Calculated properties

GGA-PBEsol predicts that Sc6Hf2N (Fm-3m) has an E_form of -0.33 eV/atom.
r²SCAN gives Ca4PtPb3 (P4/mmm, #123) an E_form of -0.72 eV/atom.